Simulation summary

According to DD-r2SCANH, ScHO (No. 166) has a theoretical bandgap energy of 3.81 eV.
According to HSE06, Mg3NF3 (No. 221) has a theoretical bandgap energy of 5.36 eV.